First-principles data

Task: estimate the PBE0-D3(BJ)//ωB97X-D3(BJ) result for dissociative electron attachment to gas-phase RhH(CO)₃ producing RhH(CO)₂⁻ and CO (remark: not checked against measurements).
Answer: 0 K thermochemical threshold energy 0.33 eV

Task: estimate the PBE0-D3(BJ)//ωB97X-D3(BJ) result for the gas-phase dissociative ionization e⁻ + MoHCl4 → MoCl4 + H⁺ + 2 e⁻ (remark: not checked against measurements).
Answer: 0 K thermochemical threshold energy 14.87 eV

Q: What does ωB97M-V//ωB97X-D3(BJ) give for the reaction NiHCl(g) + e⁻ → NiCl(g) + H⁻(g) (remark: not checked against measurements; an electronic state is unsure)?
A: The 0 K thermochemical threshold energy is 1.58 eV.

Q: What does CCSD(T)//ωB97X-D3(BJ) give for the gas-phase dissociative electron attachment e⁻ + B(OiPr) → B⁻ + OiPr (remark: not checked against measurements)?
A: The 0 K thermochemical threshold energy is 6.04 eV.

Task: estimate the ωB97M-V//ωB97X-D3(BJ) result for the reaction RuCl₃(OH)(g) + e⁻ → RuCl₂(OH)(g) + Cl⁻(g) (remark: not checked against measurements; a ground state's spin is unsure).
Answer: 0 K thermochemical threshold energy -1.11 eV

Task: estimate the ωB97M-V//ωB97X-D3(BJ) result for the gas-phase dissociative electron attachment e⁻ + Si(NMe2)(OMe)2 → Si(OMe)2 + NMe2⁻ (remark: not checked against measurements).
Answer: 0 K thermochemical threshold energy 1.30 eV

Q: What does B2GP-PLYP-D3(BJ)//ωB97X-D3(BJ) give for the gas-phase dissociative electron attachment e⁻ + Ge(OMe)4 → Ge(OMe)3⁻ + OCH3 (remark: not checked against measurements)?
A: The 0 K thermochemical threshold energy is 1.44 eV.

Q: What does ωB97M-V//ωB97X-D3(BJ) give for the gas-phase dissociative ionization e⁻ + SiHMe2Cl → SiHMe2⁺ + Cl + 2 e⁻ (remark: not checked against measurements)?
A: The 0 K thermochemical threshold energy is 11.59 eV.